DFT results

compound & case & functional & remark & ⁷¹Ga quadrupole coupling C_Q (eQV_zz/h) [MHz] \\
\hline
non-crystalline InGaZnO4 & Ga atom (bonded to 4 O; 3.78 Å from the defect) at interstitial H (charge -1; as a hydroxyl; nearest metals In at 2.4 Å, Zn at 2.5 Å, Ga at 2.6 Å, Zn at 2.9 Å and In at 3.0 Å) & LAK on r2SCAN geometries & such values missed their lab check; a learned potential made the glass; the structure isn't a minimum in HSE06; it may ionize in a larger cell; metals trap two of the electrons, and in HSE06 such forms are almost never as stable as charge +1 & 7.3 \\